DFT results

| Crystal | Space group | Case | Method | Surface formation energy [J/m²] |
|---|---|---|---|---|
| Au4In3Sn | Pmm2 | (001) surface | r2SCAN+rVV10 | 0.8 |